Computed values

HSEsol predicts that Pd3In [Pm-3m, #221] (-1.6% [110] uniaxial strain) has a theoretical band gap of 0.00 eV.
HSE06 predicts that Sr4Te3 [R-3m, #166] (-1% [11-20] uniaxial strain) has a theoretical band gap of 0.00 eV.
HSE06 gives W3Rh5 [Amm2, #38] (pressurized to 4.5 GPa) a theoretical band gap of 0.00 eV.
PBEsol+SOC gives BaOsAsO6 [P312] (remark: not the ground state) a theoretical band gap of 0.00 eV.